First-principles data

| Formula | Case | Theory | Average Ru–O bond distance to the ligand [Å] | ⟨r(Ru–OH2)⟩ [Å] | Hydrogen-bond number NHB (donor: solute, acceptor: outer waters) | Number of solute–outer water hydrogen bonds with the solute as acceptor |
|---|---|---|---|---|---|---|
| [Ru(HO2)3(H2O)3] in aqueous solution | octahedral, doublet, ligand bound by 3 O, protonated at O ×3; ligand, in any protonation state: peroxide | B3LYP-D4/C-PCM with 12 explicit outer waters | 1.977 | 2.135 | 6 | 8 |